rhombohedral CdSnGe2O6 [R3] by rVV10 (remark: doubtful: it relaxed to a cell whose proportions differ from the given one's by over 8%) -> incompressibility 61 GPa
rhombohedral LaZnPO [R-3m], -1.5% uniaxial strain along [11-20] by HSE -> theoretical bandgap energy 1.96 eV [experiment: unstrained LaZnPO (P4/nmm): band gap 1.5 eV (approximate)]
VAlO3 [R-3] by CHGNet 0.3.0 (machine-learned potential) -> atomic volume 9.7 Å³/atom
LaGaSe2 [Pm] by HSE (remark: doubtful: it includes the strain energy of another functional's geometry) -> enthalpy of formation -1.57 eV atom⁻¹
tetragonal VPdNi2Ge2 [P4mm], at 15 GPa by r²SCAN -> atomic volume 12.4 Å³/atom
rhombohedral Al7P2Sb5 [R3m], on the lattice of Ga7P2Sb5 by HISS+SOC -> theoretical smallest valence-to-conduction band gap at the same k-point 1.028 eV
trigonal Au2ZnGa2 [P-3m1] by DFT-LDA (remark: doubtful: it includes the strain energy of another functional's geometry) -> enthalpy of formation -0.20 eV atom⁻¹
tetragonal BaCuF4 [P4/mbm] by SevenNet-l3i5 (machine-learned potential) -> polycrystalline shear modulus in the Voigt-Reuss-Hill approximation 18.02 GPa, VRH-averaged elastic modulus E 48.69 GPa, Hill-averaged Poisson ratio 0.351, aggregate compressional wave velocity V_P 4.166 km/s, transverse acoustic velocity v_T in polycrystalline form 1.995 km/s, θ_D^el 260.1 K
Ga2AlPBi2 [I-4m2] by PET-MAD-S 1.6 (machine-learned potential) (remark: without LO-TO splitting) -> highest Γ-point phonon frequency 319 cm⁻¹
monoclinic WSeTe [C2/m], -2% biaxial strain in the (100) plane by r2SCAN+D3(BJ) -> atomic volume 23.2 Å³/atom
monoclinic AgVF6 [C2/m] by GGA-PBEsol (remark: doubtful) -> static ε_r 8.0
BaIn2TeSe3 [C2] by r²SCAN (remark: doubtful) -> m_h* (harmonic average over directions) 0.936 m0
trigonal Pb4Cd2Se5Te [P-3m1] by r²SCAN -> atomic volume 28.0 Å³/atom
tetragonal Pd2Ag2Al [I4/mmm] by r²SCAN -> ρλ along the c-axis 10.66 10⁻¹⁶ Ω m²
cubic SnSi3Ge4 [P-43m] by DFT-LDA -> ω_max(Γ) of the simulation cell 388.0 cm⁻¹, energy relative to the composition-weighted average of SiGe and SnGe in their F-43m forms 35.30 meV/atom
Al2CoRh3Ni2 [Fmmm] by AM05+SOC -> net spin moment 0.27 Bohr magnetons per atom
monoclinic Sr4Mg2Sb3As [Cm] by GGA-PBEsol -> m_h* (harmonic average over directions) 0.327 m0, polycrystalline shear modulus in the Voigt-Reuss-Hill approximation 21.48 GPa, VRH-averaged elastic modulus E 53.89 GPa, ω_max(Γ) of the simulation cell 259.4 cm⁻¹, energy relative to the composition-weighted average of Sr2MgSb2 and Sr2MgAs2 in their Cmc21 forms 3.153 meV/atom, Hill-averaged Poisson ratio 0.254
hexagonal Hf2N2Te [P63/mmc] by PET-OMAD-S (machine-learned potential) -> enthalpy of formation -1.57 eV atom⁻¹
trigonal CsScGeBr6 [P312], +1.5% shear strain between [11-20] and [0001] by GGA-PBEsol (remark: without LO-TO splitting) -> highest Γ-point phonon frequency 254 cm⁻¹
trigonal Ru3PtNi2 [P3m1] by BEEF-vdW -> net spin moment 0.20 Bohr magnetons per atom
orthorhombic MgScPt [Cmcm], -4.5% biaxial strain in the (001) plane by GGA-PBEsol (remark: without LO-TO splitting) -> highest Γ-point phonon frequency 353 cm⁻¹
monoclinic SnZn4Te2Se3 [Cm] by DD-r2SCANH -> theoretical smallest valence-to-conduction band gap at the same k-point 2.268 eV
cubic Rb2CdZnF6 [Fm-3m] by GGA-PBEsol -> theoretical smallest valence-to-conduction band gap at the same k-point 3.200 eV
Sr2ZnCd3Pb2Si2 [C2] by GGA-PBEsol (remark: without LO-TO splitting) -> highest Γ-point phonon frequency 261 cm⁻¹
Sr2NF [Fd-3m] by GGA-PBEsol -> conduction-band effective mass 0.34 m0
cubic Sc6Ga2N [Fm-3m] by SCAN+rVV10 -> near-Fermi-level density of states (DOS, window half-width ≈ 0.2 eV) 0.902 states/eV per atom
cubic CdRuNiPb [F-43m] by r2SCAN-L -> atomic volume 16.9 Å³/atom
rhombohedral Ba2BiTaO6, +2% biaxial strain in the (10-10) plane, other dimensions held by r²SCAN (remark: without LO-TO splitting) -> highest Γ-point phonon frequency 740 cm⁻¹
trigonal TiNb3Mo2C3 [P3m1] by GGA-PBEsol -> near-Fermi-level density of states (DOS, window half-width ≈ 0.2 eV) 0.525 states/eV per atom
Li4Cl3Br [Pm-3m] by PET-OMat-S (machine-learned potential) -> lowest ω_opt(Γ) (< 0 if imaginary) 92.86 cm⁻¹
monoclinic LaHgHfP3 [P21/m] by r²SCAN -> theoretical density 7.710 g/cc, mean NN distance 2.604 Å, unit-cell parameter a 7.727 Å, lattice parameter b 3.826 Å, unit-cell parameter c 9.196 Å, angle between the a and c axes of the conventional cell 104.6 deg
monoclinic Sc2Ti4O11 [C2/m] by MACE-MPA-0 (machine-learned potential) -> polycrystalline shear modulus in the Voigt-Reuss-Hill approximation 52.37 GPa, VRH-averaged elastic modulus E 139.9 GPa, Hill-averaged Poisson ratio 0.336, aggregate compressional wave velocity V_P 7.593 km/s, transverse acoustic velocity v_T in polycrystalline form 3.775 km/s, θ_D^el 548.5 K